DFT results

| Formula | Symmetry | Method | v_t (polycrystal) [km s⁻¹] | Debye temperature (elastic) [K] |
|---|---|---|---|---|
| Ba2CuAgO8 | P1 | LC-ωPBE | 1.993 | 270.9 |
| GaZnHfMg | Pmmm | DFT-HSE06 | 2.821 | 357.1 |
| IrRu5CrTi | Amm2 | PET-OMat-S (machine-learned potential) | 3.210 | 443.1 |
| Ca2AsP3N8 | P1 | DFT-PBEsol | 3.966 | 571.7 |
| CdZn3Mg2Se6 | P1 | PET-OMat-S (machine-learned potential) | 2.128 | 240.3 |
| In2SnO5 | Cmcm | DFT-PBEsol | 2.841 | 392.6 |
| Ga3AlCu2O8 | R-3m | MACE-MPA-0 (machine-learned potential) | 3.128 | 478.0 |
| GaAlY6CN | F-43m | MACE-MPA-0 (machine-learned potential) | 3.562 | 416.3 |
| Tl2BaSe4 | Cccm | rev-vdW-DF2 | 1.444 | 149.1 |
| LiCsTeBr5Cl | P1 | PET-OMAD-S (machine-learned potential) | 1.121 | 112.5 |
| Ba3SrGa4Si4 | P-6m2 | DFT-PBEsol | 2.940 | 329.3 |
| InBi2AsTa4O16 | P1 | DFT-PBEsol | 2.672 | 378.6 |
| Cu3HgAl8 | Pm-3m | PET-OMat-S (machine-learned potential) | 2.764 | 357.1 |
| AlB2N2P | I-4m2 | DFT-PBEsol | 7.207 | 1126 |
| ZnMgPoTe | Cc | DFT-PBEsol | 1.626 | 171.0 |
| VWAgPt | Pmmm | DFT-HSE06 | 2.361 | 320.3 |
| AuNiPd4 | P4/mmm | DFT-PBEsol | 2.185 | 301.5 |
| Mg4NbPN6 | Cm | DFT-PBEsol | 4.228 | 613.5 |
| Al4Ca2SeS7 | Pm | PET-OMAD-S (machine-learned potential) | 2.975 | 352.9 |
| YTaN2O | Ima2 | DFT-PBEsol | 3.550 | 512.0 |
| MgZn7S6O2 | P3m1 | DFT-PBEsol | 2.783 | 359.1 |
| Y6Sb3TeSe2 | C2/m | MACE-MPA-0 (machine-learned potential) | 2.443 | 266.1 |
| PdNi3Ru4P4 | P-43m | SevenNet-0 (machine-learned potential) | 2.243 | 316.4 |
| Ga3Zn3Sb2AsS3 | Cm | DFT-PBEsol | 2.612 | 304.4 |